First-principles data

When the reaction C6H6N* + H2 → aniline + H* at a full inhibitor layer of aniline (bound by aniline → C6H6N* + H*; 1.4 per nm²) on a-SiO$_{2}$ in the dried state (surface concentration of free OH: 1.4/nm²) with Si sites that are strained and exposed (1.45 nm² cell, gas at 10 Pa) is calculated with transition-state theory on r2SCAN+rVV10 (remark: this method missed its lab check on layers' densities and losses; one patch of a glass that a learned potential made; the slab has a lower form), the Arrhenius activation energy of desorption of the gaseous product (250 °C) is 0.45 eV, the log10 of the prefactor of desorption of the gaseous product in s⁻¹ (250 °C) is 16.0 and the log10 of the rate constant of desorption of the gaseous product in s⁻¹ (250 °C) is 11.7.